DFT results

## Bi5SbSeTe8 (space group Cm)
r2SCAN+D4 results
remark: doubtful: it includes the strain energy of another functional's geometry
energy of formation: -0.25 eV per atom

## MgSn₄Se₃Te₂ (space group Cm, no. 8)
SevenNet-0 (machine-learned potential) results
energy of formation: -0.50 eV per atom

## OsRhAl₂ (space group Fm3̄m, no. 225)
DFT-PBE results
remark: doubtful: it includes the strain energy of another functional's geometry
energy of formation: -0.74 eV per atom

## Zn₄TeSe₂O (space group P4̄2m, no. 111)
DFT-PBE results
energy of formation: -0.68 eV per atom

## ordered W₀.₅Mo₀.₅Si₂ (space group P4/mmm, no. 123)
DFT-PBE results
energy of formation: -0.41 eV per atom

## Al3InC2O2 (space group P3m1)
DFT-PBE results
remark: doubtful: it includes the strain energy of another functional's geometry
energy of formation: -0.84 eV per atom

## orthorhombic CsPbBr₃
DFT (LDA) results
remark: doubtful: it includes the strain energy of another functional's geometry
energy of formation: -1.71 eV per atom

## Ta₃CrTe₈, atomically thin sheet
MACE-MPA-0 (machine-learned potential) results
remark: not the ground state
energy of formation: -0.32 eV per atom

## SrCaZn4P4 (space group C2/m)
PET-OMAD-S (machine-learned potential) results
energy of formation: -0.71 eV per atom

## Li4GeO4 (space group Cmcm)
rSCAN results
remark: doubtful: it includes the strain energy of another functional's geometry
energy of formation: -2.21 eV per atom

## Nb₂SC MAX phase (space group P6₃/mmc, no. 194)
DFT-PBE results
remark: doubtful: it includes the strain energy of another functional's geometry
energy of formation: -0.87 eV per atom

## In₃GaSe₃S (space group Cm, no. 8)
PBE+D3(BJ) results
energy of formation: -0.53 eV per atom

## La₃Sc (space group Imm2, no. 44)
r2SCAN+D3(BJ)-ATM results
remark: doubtful: it includes the strain energy of another functional's geometry
energy of formation: 0.07 eV per atom

## NaLaTe₂ (space group R3̄m, no. 166)
DFT-PBEsol results
energy of formation: -1.36 eV per atom

## AlN (space group P6̄m2, no. 187)
PET-OMat-S (machine-learned potential) results
remark: doubtful: it includes the strain energy of another functional's geometry
energy of formation: -1.01 eV per atom
observed: AlN (P63mc): formation enthalpy -76.47 kcal/mol (single crystal, 298.15 K, direct nitridation calorimetry)

## Hf₂ZrS₃Se₃ (space group P3m1, no. 156)
DFT-PBEsol results
remark: doubtful: it includes the strain energy of another functional's geometry
energy of formation: -1.58 eV per atom

## ordered HfSe₁.₅S₀.₅ (space group Cm, no. 8)
PBE+D3(BJ) results
energy of formation: -1.43 eV per atom

## HfSnS₂Se₂ (space group Pm, no. 6)
DFT (LDA) results
remark: doubtful: it includes the strain energy of another functional's geometry
energy of formation: -0.90 eV per atom

## Zn2Ni2TiSiO8 (space group Imm2)
DFT-PBEsol results
energy of formation: -1.83 eV per atom

## In₄AlGa₃S₄Se₄ (space group Pm, no. 6)
r2SCAN+D4 results
remark: doubtful: it includes the strain energy of another functional's geometry
energy of formation: -0.73 eV per atom

## Ga3AlN3P (space group Cm)
DFT (LDA) results
remark: doubtful: it includes the strain energy of another functional's geometry
energy of formation: -0.68 eV per atom

## Na₆CuAgO₄ (space group R3̄, no. 148)
DFT-PBE results
energy of formation: -1.01 eV per atom

## Ti3CN2 (space group Immm)
DFT-PBEsol results
energy of formation: -1.66 eV per atom

## L12 Fe₃Ga
DFT-PBE results
energy of formation: -0.13 eV per atom